According to r2SCAN molecular dynamics, the recoil ejection of SiF from the surface of dimerized Si(100) (2×1) carrying 6.8 F atoms/nm² on former H sites of an adlayer of one H per dimer atom (SiF group with 3 Si–Si bonds to the solid and its Si at 1.51 Å below the outermost atom, launched as a whole with 8.461 eV along the outward normal, 1.18 nm² surface cell, T = 0 K, single trajectory) has a rise of the SiF (at 103.52 fs) of 3.55 Å and a rise of the SiF (at 129.67 fs) of 4.06 Å.